Computed values

Task: estimate the r2SCAN+rVV10 result for the orthorhombic Sr₄GaSb(0 1 0) surface (space group Pmn2₁).
Answer: specific surface energy 0.6 J/m^2

Q: What does DFT (r2SCAN) give for orthorhombic Pr₃Ni₂Sn₇ (space group Cmmm) (remark: 4f levels left out)?
A: The theoretical band gap E_g is 0.0 eV.